Au7Cu [I4/mmm] by r2SCAN (remark: without LO-TO splitting) → top optical phonon 152 cm-1
Ti2N2S [Cmc21] by SevenNet-l3i5 (machine-learned potential) → volume 18.3 Å³/atom
Co3PtPd [R3m], treated as non-magnetic by r2SCAN → volume 12.3 Å³/atom
Mg2C (magnesium methanide) [Fm-3m], uniaxial strain ∥ [111]: +2%, transverse dimensions constant by M06-HF → theoretical band gap 5.21 eV